Computed values

compound & symmetry & method & remark & ΔE$_{mix}$ vs. I4mm CsRbGeBr$_{4}$ and I4mm CsRbGeCl$_{4}$ [meV per atom] \\
\hline
CsRbGeBrCl3 & Imm2 & HISS & doubtful: the cell and its end members may not have kept one structure & 12.93 \\